First-principles data

| crystal | symmetry | system | theory | result |
|---|---|---|---|---|
| monoclinic ordered Hg$_{0.25}$Zn$_{0.75}$Te(010) surface | Cm, monoclinic | 4.4 Å thick film | HSE06 | average nearest-neighbour interatomic distance 2.605 Å; separation of the film's two opposite outermost atomic planes 2.768 Å; shortest interatomic distance 2.578 Å |
| orthorhombic Ag$_{3}$Al$_{2}$Ga(010) surface | Pmmn, orthorhombic | 4.4 Å thick film | r²SCAN | average nearest-neighbour interatomic distance 2.656 Å; separation of the film's two opposite outermost atomic planes 2.834 Å; shortest interatomic distance 2.644 Å |
| LaPtAuGa2 | P4/nmm | (110) surface, 6.6 Å film | r²SCAN | average nearest-neighbour interatomic distance 2.648 Å; separation of the film's two opposite outermost atomic planes 4.594 Å; shortest interatomic distance 2.451 Å |
| tetragonal AgAl$_{2}$V(110) surface | P4/mmm, tetragonal | 3.9 Å thick film | r²SCAN | average nearest-neighbour interatomic distance 2.615 Å; separation of the film's two opposite outermost atomic planes 2.193 Å; shortest interatomic distance 2.412 Å |
| Ga3Al2P2Sb3 | R3m | (11-20) surface, 8.3 Å film | r²SCAN | average nearest-neighbour interatomic distance 2.461 Å; separation of the film's two opposite outermost atomic planes 7.261 Å; shortest interatomic distance 2.319 Å |
| triclinic Ag$_{5}$AuIn$_{4}$Sb$_{4}$ | P-1, triclinic | - | r²SCAN | average nearest-neighbour interatomic distance 2.793 Å; average bond length from Au to its 7 closest atoms 2.865 Å; average bond length from Ag to its 7 closest atoms 2.888 Å |
| Ti2NbC | C2/m | (100) surface, 9.9 Å film | r²SCAN | average nearest-neighbour interatomic distance 2.235 Å; separation of the film's two opposite outermost atomic planes 8.375 Å; shortest interatomic distance 2.078 Å |
| COTi$_{2}$ | - | (110) slab, thickness of about 8 Å, with substitution of the outermost Ti by Mn | PBEsol | average nearest-neighbour interatomic distance 1.920 Å; z$_{max}$ − z$_{min}$ of the atomic positions 6.114 Å; distance from a substituent to the closest unsubstituted atom of the slab 1.824 Å |
| PtFeO2 | R-3m | (11-20) surface, 6.9 Å film | r²SCAN | average nearest-neighbour interatomic distance 1.957 Å; separation of the film's two opposite outermost atomic planes 5.776 Å; shortest interatomic distance 1.887 Å |
| Ni2Si | P4/nmm | (100) surface, 11.9 Å film | r²SCAN | average nearest-neighbour interatomic distance 2.236 Å; separation of the film's two opposite outermost atomic planes 10.31 Å; shortest interatomic distance 2.214 Å |
| cubic Cu$_{2}$GaZr(110) surface | Fm-3m, cubic | 6.5 Å thick film | r²SCAN | average nearest-neighbour interatomic distance 2.644 Å; separation of the film's two opposite outermost atomic planes 4.478 Å; shortest interatomic distance 2.637 Å |
| cubic AlCoRhZn(110) surface | F-43m, cubic | 10.3 Å thick film | r²SCAN | average nearest-neighbour interatomic distance 2.486 Å; separation of the film's two opposite outermost atomic planes 8.474 Å; shortest interatomic distance 2.441 Å |